Computed values

TASK run on monoclinic bismuth sulfide bromide [No. 11], two-dimensional structure, 2-layer finished: valence band maximum below the vacuum level = 6.89 eV